Computed values

According to DFT (LDA), GeSi8C (space group R3m) (at 16 GPa) has a volume of 16 Å³ per atom.
At the PET-MAD-S 1.6 (machine-learned potential) level, Si<sub>2</sub>CGe (space group Fmm2) shows a volume of 16 Å³ per atom.
At the SevenNet-0 (machine-learned potential) level, Rb<sub>2</sub>HfF<sub>4</sub>Cl<sub>2</sub> (space group C2/m) shows a volume of 23 Å³ per atom.
At the DFT (LDA) level, silver cyanide (space group R3m) (remark: doubtful: it relaxed to a cell whose proportions differ from the given one's by over 8%) shows a volume of 15 Å³ per atom.